Within DFT-r2SCAN, MnCo5Ga6 (Immm, no. 71) is found to have a density of 8.82 g/cm³, an energy above competing phases of 42 meV/atom, a cohesive energy of 3.83 eV/atom and a states at Fermi level of 0.31 per eV per atom.
HfTi5N5 (Cm) was studied in DFT-r2SCAN, where its density equals 6.85 g/cm³, its energy above competing phases equals 20 meV/atom, its cohesive energy equals 6.71 eV/atom and its states at Fermi level equals 0.44 per eV per atom.
Within DFT-r2SCAN, Sc2MoO6 (P42/mnm, no. 136) is found to have a density of 4.45 g/cm³, an energy above competing phases of 50 meV/atom and a cohesive energy of 6.47 eV/atom.
BaAlH5 (Pna21, no. 33) was studied in DFT-r2SCAN, where its density equals 3.43 g/cm³, its energy above competing phases equals -42 meV/atom and its cohesive energy equals 2.91 eV/atom.
Within rev-vdW-DF2, Sc5SbTe5 (Cm, no. 8) is found to have a density of 5.56 g/cm³, an energy above competing phases of 28 meV/atom and a states at Fermi level of 0.48 per eV per atom.
Within DFT-r2SCAN, Hf3S4 (Cmmm, no. 65) is found to have a density of 8.33 g/cm³, an energy above competing phases of 99 meV/atom, a cohesive energy of 6.06 eV/atom and a states at Fermi level of 0.40 per eV per atom.
BaInAlTe4 (P4/nbm, no. 125) was studied in r2SCAN+rVV10, where its density equals 5.05 g/cm³, its energy above competing phases equals 3 meV/atom and its cohesive energy equals 3.67 eV/atom.
Within DFT-r2SCAN, BeGeP2 (I-42d) is found to have a density of 3.41 g/cm³, an energy above competing phases of -41 meV/atom and a cohesive energy of 3.95 eV/atom.
Measurements on LiTaO3 (R3c) find a density of 7.454 g/cm³ (trigonal, 298 K, X-ray density). ferroelectric lithium tantalate (R3c, no. 161) was studied in DFT-r2SCAN, where its density equals 7.45 g/cm³, its energy above competing phases equals -38 meV/atom and its cohesive energy equals 6.53 eV/atom.
Within vdW-DF-cx, Ge3As2Se6 (R-3m, no. 166) is found to have a density of 5.74 g/cm³ and an energy above competing phases of 5 meV/atom.
Cu6Mn9O20 (Cm, no. 8) was studied in r2SCAN+U+rVV10, where its density equals 5.50 g/cm³, its energy above competing phases equals 24 meV/atom and its states at Fermi level equals 0.07 per eV per atom.
CrTiO4 (Cmmm) was studied in DFT-r2SCAN, where its density equals 4.54 g/cm³, its energy above competing phases equals 52 meV/atom, its cohesive energy equals 5.95 eV/atom and its states at Fermi level equals 0.12 per eV per atom.